Relaxed structures from a DFT study of Re on Zn's site in Zn4SeS3 (P-43m)

They can include metastable forms and reference structures, such as a clean host or a free molecule. Learned potentials proposed many of the starting structures, and made any amorphous part.

A periodic cell (ReS18Se6Zn23, charge +2, net moment 3 μB), relaxed in HSE06 with forces of up to 0.20 eV/Å left:
48
Lattice="-5.4591 -5.4591 5.4591 -5.4591 5.4591 5.4591 -5.4591 0 -10.9182" pbc="T T T"
Zn -6.915 -1.419 -9.452
Zn -6.988 1.315 -6.748
S -8.119 -2.827 -5.482
Se -5.456 -0.002 -5.457
Se -10.881 -5.377 -5.381
Se -10.916 -0.02 -5.437
S -8.221 2.752 -5.429
Zn -9.514 1.379 -4.051
Re -9.52 -3.929 -4.018
Zn -6.786 -1.383 -3.998
S -10.892 2.752 -2.755
S -11.007 -2.788 -2.67
S -8.181 -0.021 -2.74
S -2.712 -0.002 -2.71
S -5.464 2.732 -2.733
Zn -12.212 1.322 -1.502
Zn -6.787 -3.984 -1.363
Zn -14.94 -1.403 -1.421
Zn -9.447 -1.386 -1.357
Zn -4.048 -1.378 -1.375
Zn -6.85 1.397 -1.4
Zn -9.543 4.045 -1.375
S -8.184 -2.751 0.012
Se -10.881 -0.002 -0.015
Se -5.469 0 0.005
S -8.167 2.758 -0.027
Zn -12.247 -1.435 1.343
Zn -9.512 -4.066 1.425
Zn -6.861 -1.389 1.403
Zn -9.465 1.409 1.385
Zn -4.114 1.404 1.421
Zn -6.851 4.074 1.402
S -13.668 0.08 2.638
S -5.464 -2.752 2.721
S -8.174 0.007 2.731
S -10.867 2.727 2.725
S -2.771 -0.017 2.755
S -5.469 2.762 2.768
Zn -6.927 -3.986 4.023
Zn -9.521 -1.383 4.035
Zn -4.132 -1.405 4.037
Zn -6.855 1.395 4.068
Se -10.924 -0.006 5.439
S -8.234 -2.743 5.468
S -8.161 2.749 5.465
Zn -6.95 -1.368 6.792
Zn -9.528 1.413 6.819
S -8.201 0.009 8.177

A periodic cell (ReS18Se6Zn23, charge +2, net moment 1 μB), relaxed in HSE06 with forces of up to 0.14 eV/Å left:
48
Lattice="-5.4591 -5.4591 5.4591 -5.4591 5.4591 5.4591 -5.4591 0 -10.9182" pbc="T T T"
Zn -6.919 1.33 -6.808
S -8.191 2.733 -5.47
Se -10.871 -5.424 -5.397
S -8.23 -2.756 -5.393
Se -10.914 0.013 -5.45
Se -5.454 0.008 -5.449
Zn -9.518 1.398 -4.051
Re -9.486 -4.056 -4.026
Zn -6.811 -1.355 -3.985
S -10.857 -2.758 -2.777
S -8.183 0.022 -2.725
S -2.711 -0.002 -2.703
S -10.932 2.735 -2.723
Zn -12.278 1.328 -1.459
Zn -9.441 -1.357 -1.355
Zn -4.055 -1.384 -1.379
Zn -6.843 1.41 -1.384
Zn -6.795 -3.977 -1.348
Zn -9.571 4.004 -1.338
S -8.193 -2.739 0.016
Se -10.906 0.007 -0.006
Se -5.465 -0.001 0.008
S -8.176 2.745 -0.003
Zn -12.254 -1.455 1.338
Zn -9.508 -4.06 1.435
Zn -6.86 -1.389 1.405
Zn -1.45 -1.425 1.447
Zn -9.485 1.405 1.402
Zn -4.101 1.409 1.406
Zn -6.858 4.077 1.405
S -10.923 -2.723 2.733
S -5.457 -2.75 2.719
S -13.685 0.024 2.682
S -8.182 0.004 2.731
S -2.748 -0.001 2.735
S -10.892 2.733 2.724
S -5.469 2.753 2.748
Zn -6.908 -3.991 4.024
Zn -9.516 -1.386 4.042
Zn -4.14 -1.366 4.013
Zn -6.866 1.405 4.056
Se -10.928 -0.009 5.439
S -8.212 -2.739 5.466
S -8.172 2.744 5.459
Zn -6.911 -1.366 6.785
Zn -9.527 1.406 6.819
S -8.2 -0.003 8.17
Zn -9.485 -1.423 9.478

A periodic cell (ReS18Se6Zn23, charge +4, net moment 1 μB), relaxed in DD-RSH-CAM with forces of up to 0.14 eV/Å left:
48
Lattice="-5.4591 -5.4591 5.4591 -5.4591 5.4591 5.4591 -5.4591 0 -10.9182" pbc="T T T"
Zn -7.041 1.247 -6.723
Se -5.455 0.022 -5.461
S -8.21 2.762 -5.459
Se -10.816 -5.395 -5.367
Se -10.895 0.011 -5.431
S -8.289 -2.79 -5.347
Re -9.486 -4.062 -4.05
Zn -9.51 1.412 -4.046
Zn -6.736 -1.292 -3.901
S -10.761 -2.799 -2.83
S -10.923 2.768 -2.752
S -8.182 0.036 -2.731
S -2.719 -0.019 -2.707
S -5.458 2.723 -2.717
Zn -12.176 1.243 -1.571
Zn -4.049 -1.385 -1.375
Zn -6.835 1.41 -1.374
Zn -6.698 -3.888 -1.264
Zn -9.347 -1.309 -1.29
Zn -9.614 3.945 -1.273
S -8.193 -2.758 0.04
Se -10.885 0.02 -0.003
Se -5.478 -0.025 -0.002
S -8.161 2.741 -0.002
Zn -12.164 -1.52 1.282
Zn -6.859 -1.391 1.413
Zn -9.434 1.396 1.415
Zn -4.159 1.408 1.389
Zn -6.863 4.079 1.406
Zn -9.51 -4.073 1.456
Zn -1.534 -1.47 1.485
S -13.74 0.069 2.638
S -5.453 -2.785 2.705
S -8.163 -0.011 2.745
S -2.781 0.006 2.715
S -10.862 2.723 2.711
S -5.487 2.752 2.752
Zn -6.999 -3.929 3.94
Zn -4.223 -1.328 3.945
Zn -9.513 -1.388 4.027
Zn -6.861 1.393 4.057
Se -10.928 -0.038 5.43
S -8.167 2.736 5.447
S -8.235 -2.765 5.468
Zn -6.995 -1.31 6.692
Zn -9.535 1.396 6.775
S -8.211 0.005 8.153
Zn -9.448 -1.469 9.406

A periodic cell (ReS18Se6Zn23, charge +3, net moment 2 μB), relaxed in DD-RSH-CAM with forces of up to 0.12 eV/Å left:
48
Lattice="-5.4591 -5.4591 5.4591 -5.4591 5.4591 5.4591 -5.4591 0 -10.9182" pbc="T T T"
Zn -6.952 1.292 -6.78
Se -5.456 0.002 -5.45
S -8.194 2.737 -5.468
Se -10.859 -5.398 -5.401
S -8.243 -2.792 -5.385
Se -10.905 0.014 -5.449
Zn -9.514 1.397 -4.055
Re -9.493 -4.051 -4.046
Zn -6.776 -1.329 -3.939
S -10.833 -2.798 -2.793
S -8.186 0.025 -2.728
S -2.712 -0.006 -2.702
S -10.925 2.739 -2.737
S -5.465 2.732 -2.717
Zn -12.242 1.291 -1.498
Zn -4.055 -1.38 -1.38
Zn -6.838 1.406 -1.376
Zn -6.759 -3.945 -1.315
Zn -9.395 -1.335 -1.32
Zn -9.595 3.969 -1.307
S -8.198 -2.753 0.029
Se -10.902 0.005 -0.006
Se -5.47 -0.012 0.003
S -8.166 2.745 -0.005
Zn -12.217 -1.489 1.314
Zn -9.513 -4.068 1.45
Zn -6.859 -1.388 1.403
Zn -9.461 1.398 1.402
Zn -4.128 1.408 1.399
Zn -6.86 4.084 1.404
Zn -1.482 -1.459 1.467
S -5.45 -2.765 2.702
S -8.173 -0.004 2.733
S -2.753 -0.002 2.723
S -13.704 0.069 2.668
S -10.876 2.722 2.718
S -5.479 2.757 2.751
Zn -6.939 -3.961 3.989
Zn -9.515 -1.383 4.037
Zn -4.184 -1.342 3.972
Zn -6.864 1.398 4.051
Se -10.93 -0.021 5.432
S -8.163 2.745 5.446
S -8.224 -2.751 5.466
Zn -6.947 -1.337 6.731
Zn -9.526 1.401 6.788
S -8.202 -0.004 8.16
Zn -9.455 -1.459 9.439

A periodic cell (ReS18Se6Zn23, charge +2, net moment 1 μB), relaxed in DD-RSH-CAM with forces of up to 0.17 eV/Å left:
48
Lattice="-5.4591 -5.4591 5.4591 -5.4591 5.4591 5.4591 -5.4591 0 -10.9182" pbc="T T T"
Zn -6.918 1.335 -6.81
Se -10.913 0.013 -5.453
S -8.19 2.738 -5.469
Se -10.87 -5.425 -5.402
S -8.23 -2.756 -5.395
Se -5.457 0.008 -5.449
Zn -9.515 1.399 -4.056
Re -9.485 -4.054 -4.032
Zn -6.815 -1.354 -3.986
S -10.851 -2.758 -2.779
S -8.185 0.022 -2.723
S -2.713 -0.002 -2.702
S -10.929 2.739 -2.729
S -5.465 2.735 -2.72
Zn -12.273 1.328 -1.466
Zn -9.446 -1.363 -1.357
Zn -4.059 -1.383 -1.379
Zn -6.846 1.408 -1.38
Zn -6.794 -3.974 -1.339
Zn -9.572 4.007 -1.338
S -8.196 -2.74 0.022
Se -10.908 0.006 -0.006
Se -5.465 -0.001 0.009
S -8.178 2.746 -0.002
Zn -12.255 -1.452 1.347
Zn -9.513 -4.061 1.439
Zn -6.86 -1.386 1.407
Zn -1.453 -1.423 1.444
Zn -9.487 1.404 1.402
Zn -4.101 1.409 1.408
Zn -6.861 4.076 1.407
S -5.455 -2.752 2.714
S -13.686 0.026 2.688
S -8.181 0.004 2.733
S -2.749 -0.002 2.737
S -10.894 2.732 2.725
S -5.47 2.754 2.748
Zn -6.907 -3.992 4.021
Zn -9.514 -1.385 4.045
Zn -4.135 -1.375 4.017
Zn -6.863 1.405 4.055
Se -10.93 -0.012 5.441
S -8.212 -2.741 5.465
S -8.171 2.745 5.456
Zn -6.903 -1.371 6.784
Zn -9.524 1.403 6.814
S -8.194 -0.004 8.166
Zn -9.485 -1.42 9.475

A periodic cell (ReS18Se6Zn23, charge +1), relaxed in DD-RSH-CAM with forces of up to 0.20 eV/Å left:
48
Lattice="-5.4591 -5.4591 5.4591 -5.4591 5.4591 5.4591 -5.4591 0 -10.9182" pbc="T T T"
Zn -6.888 1.36 -6.85
Se -5.464 -0.01 -5.468
S -8.194 2.721 -5.475
Se -10.903 -5.443 -5.444
S -8.215 -2.764 -5.435
Re -9.508 -4.054 -4.057
Zn -9.523 1.387 -4.068
Zn -6.841 -1.387 -4.035
S -10.887 -2.766 -2.766
S -8.193 -0.001 -2.738
S -2.729 -0.008 -2.725
S -10.929 2.722 -2.738
S -5.473 2.725 -2.736
Zn -6.838 -4.035 -1.386
Zn -9.489 -1.391 -1.388
Zn -4.069 -1.399 -1.399
Zn -12.306 1.358 -1.437
Zn -6.861 1.393 -1.4
Zn -9.544 4.029 -1.388
S -8.198 -2.746 0
Se -10.922 -0.011 -0.015
Se -5.47 -0.009 -0.004
S -8.191 2.73 -0.014
Zn -9.524 -4.068 1.406
Zn -12.301 -1.433 1.367
Zn -6.867 -1.403 1.392
Zn -9.513 1.392 1.389
Zn -4.087 1.394 1.395
Zn -6.868 4.059 1.394
S -5.465 -2.75 2.712
S -13.677 0.029 2.691
S -8.194 -0.007 2.72
S -2.744 -0.015 2.724
S -10.912 2.721 2.718
S -5.473 2.733 2.731
Zn -6.888 -4.038 4.035
Zn -9.527 -1.4 4.043
Zn -4.104 -1.396 4.027
Zn -4.049 4.035 4.031
Zn -6.869 1.39 4.05
Se -10.932 -0.014 5.443
S -8.186 2.729 5.448
S -8.21 -2.743 5.452
Se -5.463 -0.006 5.452
Zn -6.888 -1.398 6.812
Zn -9.526 1.391 6.83
Zn -6.887 4.034 6.872
S -8.196 -0.018 8.17

A periodic cell (ReS18Se6Zn23, charge -1, net moment 4 μB), relaxed in DD-RSH-CAM with forces of up to 0.10 eV/Å left:
48
Lattice="-5.4591 -5.4591 5.4591 -5.4591 5.4591 5.4591 -5.4591 0 -10.9182" pbc="T T T"
Zn -6.833 -1.359 -9.515
Zn -9.51 -1.429 -6.821
Zn -6.939 1.361 -6.835
S -8.111 -2.724 -5.472
Se -5.395 0.045 -5.502
S -8.246 2.715 -5.47
Se -10.848 -5.349 -5.324
Zn -6.796 -1.359 -4.084
Zn -9.539 1.405 -4.03
Re -9.302 -3.82 -3.614
S -8.137 0.037 -2.76
S -11.182 -2.659 -2.726
S -2.71 -0.021 -2.672
S -10.953 2.711 -2.716
S -5.451 2.707 -2.711
Zn -7.217 -3.78 -1.672
Zn -9.248 -1.742 -1.672
Zn -4.057 -1.421 -1.37
Zn -12.289 1.314 -1.375
Zn -6.868 1.415 -1.372
Zn -9.515 3.987 -1.386
Se -10.78 -0.124 -0.147
Se -5.468 -0.006 0.023
S -8.187 2.71 0.05
S -8.159 -2.687 0.195
Zn -12.195 -1.471 1.259
Zn -9.562 1.324 1.364
Zn -4.086 1.425 1.42
Zn -6.836 4.128 1.357
Zn -9.488 -4.08 1.469
Zn -6.834 -1.346 1.519
S -13.556 -0.243 2.697
S -2.777 -0.017 2.728
S -10.873 2.748 2.695
S -5.476 2.779 2.735
S -5.467 -2.737 2.798
S -8.209 0.038 2.789
Zn -6.857 -4.075 4.142
Zn -9.619 -1.326 4.092
Zn -6.867 1.448 4.076
Se -11.067 0.142 5.346
S -8.27 -2.703 5.438
Se -5.468 0.009 5.458
S -8.188 2.74 5.508
Zn -6.993 -1.312 6.802
Zn -9.621 1.397 6.821
S -8.28 0.044 8.19
Zn -9.581 -1.338 9.574

A periodic cell (ReS18Se6Zn23, charge -2, net moment 1 μB), relaxed in DD-RSH-CAM:
48
Lattice="-5.4591 -5.4591 5.4591 -5.4591 5.4591 5.4591 -5.4591 0 -10.9182" pbc="T T T"
Zn -6.837 -1.372 -9.486
Zn -6.948 1.361 -6.878
Zn -9.5 -1.504 -6.713
Se -5.351 0.065 -5.558
S -8.243 2.696 -5.478
Se -10.943 -0.001 -5.425
Se -10.843 -5.331 -5.253
S -8.156 -2.777 -5.29
Zn -6.753 -1.322 -4.124
Zn -9.553 1.424 -4.009
Re -9.404 -3.885 -3.615
S -8.101 0.087 -2.784
S -11.242 -2.628 -2.746
S -2.689 -0.022 -2.663
S -10.987 2.693 -2.665
S -5.413 2.692 -2.732
Zn -7.363 -3.652 -1.935
Zn -9.168 -1.848 -1.908
Zn -9.455 3.998 -1.455
Zn -4.054 -1.411 -1.363
Zn -6.837 1.428 -1.375
Zn -15.044 -1.318 -1.295
Zn -12.326 1.327 -1.259
Se -10.738 -0.139 -0.182
Se -5.461 -0.001 0.049
S -8.169 2.722 0.041
S -8.119 -2.666 0.17
Zn -12.157 -1.482 1.227
Zn -9.565 1.32 1.342
Zn -6.807 4.138 1.35
Zn -9.422 -4.058 1.423
Zn -6.85 -1.363 1.531
Zn -4.082 1.41 1.464
S -13.513 -0.256 2.625
S -10.831 2.772 2.673
S -5.472 -2.736 2.835
S -2.814 -0.081 2.776
S -8.211 0.048 2.8
S -5.474 2.786 2.768
Zn -9.64 -1.316 4.1
Zn -6.867 1.44 4.096
Zn -6.852 -4.084 4.18
Se -11.075 0.163 5.336
S -8.302 -2.713 5.446
S -8.195 2.74 5.524
Zn -7.057 -1.301 6.823
Zn -9.648 1.388 6.839
S -8.3 0.074 8.235

A periodic cell (ReS18Se6Zn23, charge -2, net moment 3 μB), relaxed in DD-RSH-CAM:
48
Lattice="-5.4591 -5.4591 5.4591 -5.4591 5.4591 5.4591 -5.4591 0 -10.9182" pbc="T T T"
Zn -6.822 -1.346 -9.502
Zn -6.908 1.379 -6.867
Zn -9.475 -1.469 -6.776
Se -5.375 0.055 -5.511
S -8.247 2.697 -5.479
S -8.126 -2.749 -5.411
Se -10.823 -5.324 -5.274
Zn -6.791 -1.365 -4.114
Zn -9.536 1.405 -4.014
Re -9.359 -3.888 -3.587
S -11.221 -2.631 -2.761
S -8.134 0.032 -2.762
S -2.686 -0.022 -2.657
S -10.968 2.699 -2.701
S -5.437 2.699 -2.723
Zn -7.351 -3.672 -1.854
Zn -9.219 -1.862 -1.755
Zn -4.054 -1.417 -1.366
Zn -6.865 1.412 -1.39
Zn -9.5 3.997 -1.414
Zn -15.04 -1.317 -1.314
Zn -12.312 1.329 -1.326
Se -10.763 -0.137 -0.164
Se -5.464 0.005 0.035
S -8.182 2.704 0.044
S -8.116 -2.672 0.221
Zn -12.19 -1.476 1.241
Zn -6.824 4.13 1.347
Zn -9.57 1.321 1.351
Zn -4.077 1.426 1.44
Zn -9.445 -4.067 1.457
Zn -6.833 -1.335 1.547
S -13.547 -0.277 2.669
S -2.781 -0.028 2.747
S -10.84 2.761 2.687
S -5.461 -2.731 2.817
S -8.217 0.053 2.807
S -5.475 2.786 2.753
Zn -9.645 -1.316 4.097
Zn -6.864 1.45 4.097
Zn -6.838 -4.078 4.171
Se -11.087 0.16 5.334
S -8.293 -2.706 5.425
Se -5.465 0.002 5.466
S -8.191 2.745 5.522
Zn -7.024 -1.31 6.801
Zn -9.642 1.389 6.824
S -8.289 0.058 8.2

A periodic cell (ReS18Se6Zn23, charge -3, net moment 2 μB), relaxed in DD-RSH-CAM:
48
Lattice="-5.4591 -5.4591 5.4591 -5.4591 5.4591 5.4591 -5.4591 0 -10.9182" pbc="T T T"
Zn -6.739 -1.289 -9.517
Zn -6.862 1.276 -6.77
S -8.124 -2.758 -5.723
S -8.214 2.717 -5.499
Se -10.893 -0.033 -5.444
Se -10.723 -5.242 -5.276
Se -5.57 -0.146 -5.308
Zn -4.084 1.313 -4.074
Zn -9.502 1.441 -4.046
Re -9.186 -3.696 -3.753
Zn -7.284 -1.82 -3.753
S -11.181 -2.771 -2.699
S -2.66 0.017 -2.671
S -8.151 0.176 -2.689
S -10.934 2.715 -2.736
Zn -7.327 -3.74 -1.869
Zn -9.218 -1.83 -1.857
Zn -3.992 -1.385 -1.363
Zn -12.246 1.266 -1.431
Zn -6.833 1.505 -1.372
Zn -14.995 -1.29 -1.315
Zn -9.583 4.042 -1.317
Se -10.784 -0.134 -0.119
Se -5.452 0.024 0.019
S -8.195 -2.738 0.146
S -8.167 2.742 0.082
Zn -12.261 -1.41 1.315
Zn -6.881 -1.379 1.426
Zn -9.565 1.341 1.361
Zn -4.058 1.452 1.415
Zn -6.799 4.145 1.366
S -10.866 -2.726 2.718
S -5.48 -2.736 2.702
S -13.657 -0.263 2.726
S -2.762 0.001 2.694
S -8.162 0.039 2.771
S -10.751 2.733 2.772
S -5.445 2.795 2.767
Zn -4.064 -1.43 4.003
Zn -6.772 -4.074 4.142
Zn -9.59 -1.313 4.069
Zn -6.823 1.423 4.096
Se -11.031 0.136 5.337
S -8.245 -2.716 5.394
S -8.11 2.775 5.518
Zn -6.924 -1.432 6.831
Zn -9.566 1.388 6.788
S -8.241 -0.004 8.122

A periodic cell (ReS18Se6Zn23, charge +5), relaxed in DD-RSH-CAM with forces of up to 0.51 eV/Å left:
48
Lattice="-5.4591 -5.4591 5.4591 -5.4591 5.4591 5.4591 -5.4591 0 -10.9182" pbc="T T T"
Zn -7.079 1.209 -6.676
Se -5.434 0.044 -5.459
Se -10.817 -5.353 -5.366
Se -10.864 0.013 -5.412
S -8.207 2.771 -5.447
S -8.289 -2.836 -5.29
Re -9.507 -4.08 -4.051
Zn -9.5 1.434 -4.033
Zn -6.667 -1.212 -3.829
S -10.732 -2.846 -2.82
S -2.706 -0.013 -2.691
S -8.182 0.064 -2.717
S -5.441 2.716 -2.7
S -10.914 2.774 -2.744
Zn -12.135 1.206 -1.605
Zn -4.033 -1.373 -1.361
Zn -6.819 1.42 -1.354
Zn -6.667 -3.849 -1.231
Zn -9.281 -1.205 -1.186
Zn -9.656 3.872 -1.188
Se -5.474 -0.033 0.006
Se -10.893 0.064 0.044
S -8.138 2.739 0.025
S -8.197 -2.756 0.052
Zn -12.101 -1.575 1.253
Zn -6.857 -1.387 1.42
Zn -4.175 1.432 1.373
Zn -6.853 4.103 1.419
Zn -9.489 -4.072 1.483
Zn -1.558 -1.511 1.518
Zn -9.397 1.409 1.46
S -13.739 0.141 2.628
S -5.443 -2.784 2.707
S -2.762 0.038 2.682
S -10.849 2.734 2.721
S -8.138 -0.014 2.769
S -5.489 2.757 2.759
Zn -7.007 -3.901 3.93
Zn -4.279 -1.234 3.852
Zn -9.51 -1.376 4.028
Zn -6.839 1.394 4.075
Se -10.927 -0.034 5.43
S -8.155 2.737 5.446
S -8.23 -2.757 5.473
Zn -7.068 -1.22 6.63
Zn -9.544 1.413 6.756
S -8.232 0.031 8.163
Zn -9.404 -1.517 9.365

A periodic cell (ReS18Se6Zn23, charge -1), relaxed in DD-RSH-CAM:
48
Lattice="-5.4591 -5.4591 5.4591 -5.4591 5.4591 5.4591 -5.4591 0 -10.9182" pbc="T T T"
Zn -9.467 -1.493 -6.804
Zn -6.907 1.28 -6.801
Se -10.762 -5.369 -5.364
S -8.282 -2.872 -5.351
Se -5.44 -0.062 -5.432
S -8.207 2.696 -5.44
Zn -6.909 -1.483 -4.097
Zn -12.235 4.104 -4.096
Zn -9.548 1.407 -4.026
Re -9.806 -3.759 -3.758
S -5.453 -2.726 -2.718
S -8.152 0.011 -2.75
S -2.702 -0.002 -2.715
S -10.939 2.728 -2.699
S -11.175 -2.524 -2.486
Zn -6.913 -4.099 -1.48
Zn -9.475 4.12 -1.484
Zn -14.955 -1.365 -1.37
Zn -9.424 -1.399 -1.392
Zn -4.051 -1.399 -1.401
Zn -12.36 1.402 -1.352
Zn -6.844 1.415 -1.415
S -8.155 -2.762 0.023
Se -10.877 0.003 -0.006
Se -5.456 0.005 0.001
S -8.182 2.757 -0.031
Zn -9.524 -4.07 1.405
Zn -6.849 -1.403 1.41
Zn -12.368 -1.341 1.38
Zn -9.522 1.428 1.385
Zn -4.051 1.393 1.421
Zn -6.843 4.068 1.379
S -13.746 0.11 2.59
S -10.929 -2.707 2.697
S -5.464 -2.734 2.738
S -2.748 -0.062 2.724
S -8.182 0.016 2.722
S -5.445 2.756 2.731
Zn -9.523 -1.403 4.037
Zn -6.786 -4.115 4.112
Zn -6.835 1.404 4.053
S -8.207 -2.757 5.428
Se -10.921 0.016 5.422
Se -5.43 -0.005 5.431
S -8.154 2.751 5.452
Zn -6.901 -1.368 6.775
Zn -9.525 1.428 6.841
S -8.204 0.024 8.149

A periodic cell (ReS18Se6Zn23, charge -1, net moment 2 μB), relaxed in DD-RSH-CAM with forces of up to 0.17 eV/Å left:
48
Lattice="-5.4591 -5.4591 5.4591 -5.4591 5.4591 5.4591 -5.4591 0 -10.9182" pbc="T T T"
Zn -6.84 -1.371 -9.506
Zn -6.935 1.371 -6.872
Zn -9.511 -1.491 -6.736
Se -5.361 0.069 -5.552
S -8.248 2.699 -5.488
Se -10.842 -5.341 -5.279
S -8.178 -2.799 -5.283
Zn -6.761 -1.333 -4.121
Zn -9.551 1.407 -4.007
Re -9.369 -3.888 -3.552
S -11.185 -2.615 -2.791
S -8.114 0.043 -2.778
S -2.696 -0.025 -2.667
S -10.98 2.707 -2.673
S -5.438 2.698 -2.723
Zn -7.282 -3.708 -1.751
Zn -9.184 -1.803 -1.742
Zn -4.059 -1.418 -1.371
Zn -6.852 1.41 -1.376
Zn -9.477 4 -1.432
Zn -12.333 1.315 -1.302
Se -10.749 -0.133 -0.185
Se -5.46 -0.003 0.036
S -8.175 2.726 0.027
S -8.129 -2.662 0.216
Zn -12.144 -1.514 1.195
Zn -9.564 1.33 1.342
Zn -6.82 4.14 1.345
Zn -9.45 -4.071 1.46
Zn -6.823 -1.334 1.548
Zn -4.082 1.403 1.454
S -13.505 -0.235 2.604
S -10.863 2.762 2.677
S -5.475 2.788 2.739
S -5.465 -2.741 2.825
S -2.789 -0.068 2.779
S -8.218 0.053 2.791
Zn -9.634 -1.317 4.09
Zn -6.872 1.459 4.072
Zn -6.855 -4.082 4.163
Se -11.085 0.163 5.322
S -8.298 -2.715 5.44
Se -5.477 0.021 5.465
S -8.194 2.74 5.512
Zn -7.054 -1.276 6.768
Zn -9.644 1.4 6.817
S -8.297 0.063 8.206
Zn -9.592 -1.326 9.589

A periodic cell (ReS18Se6Zn23, charge -1, net moment 4 μB), relaxed in DD-RSH-CAM:
48
Lattice="-5.4591 -5.4591 5.4591 -5.4591 5.4591 5.4591 -5.4591 0 -10.9182" pbc="T T T"
Zn -6.832 -1.361 -9.515
Zn -9.506 -1.441 -6.8
Zn -6.939 1.364 -6.849
Se -5.387 0.053 -5.518
S -8.241 2.709 -5.469
S -8.126 -2.736 -5.442
Se -10.848 -5.349 -5.328
Zn -6.784 -1.354 -4.108
Zn -9.54 1.403 -4.026
Re -9.33 -3.85 -3.566
S -8.13 0.034 -2.77
S -11.189 -2.641 -2.735
S -2.706 -0.025 -2.674
S -10.955 2.709 -2.709
S -5.449 2.706 -2.721
Zn -7.219 -3.772 -1.671
Zn -9.235 -1.75 -1.677
Zn -4.062 -1.421 -1.373
Zn -12.299 1.322 -1.357
Zn -6.86 1.407 -1.379
Zn -9.503 3.989 -1.399
Se -10.767 -0.125 -0.162
Se -5.466 -0.005 0.028
S -8.184 2.704 0.039
S -8.151 -2.674 0.204
Zn -12.181 -1.475 1.24
Zn -9.565 1.327 1.357
Zn -4.087 1.422 1.427
Zn -6.835 4.125 1.351
Zn -9.476 -4.079 1.466
Zn -6.831 -1.338 1.532
S -13.535 -0.246 2.687
S -2.78 -0.028 2.733
S -10.876 2.75 2.688
S -5.48 2.781 2.738
S -5.468 -2.736 2.805
S -8.216 0.046 2.791
Zn -6.863 -4.073 4.147
Zn -9.626 -1.325 4.087
Zn -6.87 1.452 4.079
Zn -4.12 4.12 4.12
Se -11.069 0.142 5.343
S -8.281 -2.702 5.439
Se -5.473 0.011 5.46
S -8.195 2.742 5.509
Zn -7.009 -1.301 6.795
Zn -9.628 1.4 6.825
S -8.283 0.051 8.197

A periodic cell (ReS18Se6Zn23, charge -3), relaxed in DD-RSH-CAM with forces of up to 0.12 eV/Å left:
48
Lattice="-5.4591 -5.4591 5.4591 -5.4591 5.4591 5.4591 -5.4591 0 -10.9182" pbc="T T T"
Zn -6.812 -1.352 -9.504
Zn -6.931 1.343 -6.91
Zn -9.47 -1.543 -6.66
Se -5.343 0.038 -5.562
S -8.247 2.672 -5.509
Se -10.953 -0.023 -5.41
S -8.18 -2.848 -5.255
Se -10.808 -5.277 -5.196
Zn -6.782 -1.37 -4.151
Zn -9.554 1.427 -4.016
Re -9.438 -3.82 -3.537
S -11.315 -2.592 -2.76
S -8.076 0.106 -2.807
S -2.676 -0.038 -2.658
S -10.978 2.703 -2.669
S -5.401 2.683 -2.744
Zn -7.418 -3.643 -1.948
Zn -9.194 -1.822 -1.913
Zn -9.406 4.034 -1.508
Zn -4.057 -1.421 -1.369
Zn -6.827 1.431 -1.385
Zn -15.046 -1.28 -1.259
Zn -12.318 1.348 -1.235
Se -10.71 -0.157 -0.206
S -8.162 2.724 0.029
Se -5.461 -0.005 0.055
S -8.098 -2.664 0.217
Zn -12.161 -1.494 1.204
Zn -9.573 1.323 1.327
Zn -6.8 4.125 1.348
Zn -9.412 -4.077 1.417
Zn -4.064 1.401 1.472
Zn -6.844 -1.362 1.566
S -13.512 -0.247 2.538
S -10.833 2.758 2.679
S -2.821 -0.111 2.778
S -8.209 0.071 2.806
S -5.457 2.79 2.773
S -5.468 -2.731 2.858
Zn -9.649 -1.311 4.078
Zn -6.843 1.44 4.109
Zn -6.828 -4.108 4.205
Se -11.076 0.16 5.336
S -8.328 -2.726 5.413
S -8.189 2.743 5.523
Zn -7.125 -1.306 6.818
Zn -9.659 1.404 6.844
S -8.317 0.105 8.24

A periodic cell (ReS18Se6Zn23, charge -3, net moment 2 μB), relaxed in DD-RSH-CAM with forces of up to 0.15 eV/Å left:
48
Lattice="-5.4591 -5.4591 5.4591 -5.4591 5.4591 5.4591 -5.4591 0 -10.9182" pbc="T T T"
Zn -6.813 -1.348 -9.496
Zn -6.933 1.33 -6.874
Zn -9.476 -1.501 -6.724
Se -5.352 0.051 -5.52
S -8.26 2.691 -5.489
S -8.116 -2.747 -5.372
Se -10.941 -0.017 -5.413
Se -10.807 -5.295 -5.228
Zn -6.773 -1.347 -4.117
Zn -9.537 1.424 -4.011
Re -9.383 -3.856 -3.61
S -8.091 0.098 -2.778
S -11.293 -2.68 -2.741
S -2.686 -0.023 -2.655
S -10.976 2.695 -2.696
Zn -7.417 -3.651 -1.949
Zn -9.207 -1.87 -1.936
Zn -9.474 4.013 -1.457
Zn -4.052 -1.421 -1.364
Zn -6.839 1.448 -1.384
Zn -15.054 -1.296 -1.277
Zn -12.315 1.346 -1.292
Se -10.753 -0.155 -0.192
Se -5.458 0.007 0.048
S -8.176 2.713 0.056
S -8.101 -2.651 0.195
Zn -12.193 -1.484 1.229
Zn -9.578 1.315 1.335
Zn -9.406 -4.055 1.413
Zn -6.813 4.13 1.354
Zn -4.064 1.424 1.455
Zn -6.842 -1.36 1.554
S -10.861 -2.763 2.717
S -13.529 -0.299 2.651
S -10.824 2.762 2.683
S -5.466 -2.738 2.848
S -2.817 -0.076 2.751
S -8.205 0.063 2.806
S -5.474 2.782 2.768
Zn -9.651 -1.304 4.086
Zn -6.854 1.442 4.116
Zn -6.834 -4.1 4.2
Se -11.084 0.166 5.345
S -8.304 -2.7 5.42
S -8.195 2.742 5.538
Zn -7.051 -1.329 6.848
Zn -9.654 1.389 6.845
S -8.307 0.076 8.233
